Cr2MnZnF8 [C2/m] by DFT-r2SCAN (remark: not the ground state; doubtful) -> hole effective mass mh* harmonically averaged over directions 6.630 m0
LaAuO [P4/nmm] by MS-PBEl -> hole effective mass mh* harmonically averaged over directions 0.597 m0